Calculated properties

r2SCAN predicts that ZnZr₂N (No. 63) has an Im ε_inter at ħω = 0.5 eV of 43, an Im ε_inter at ħω = 0.75 eV of 39, an Im ε_inter at ħω = 1 eV of 31, an Im ε_inter at ħω = 1.25 eV of 27, an Im ε_inter at ħω = 1.5 eV of 24 and an Im ε_inter at ħω = 2 eV of 23. r2SCAN gives Au₄LaCa₂Ba (No. 166) an ε′(633 nm) of -8.9 and an imaginary relative permittivity (2nk) at 633 nm of 7.4.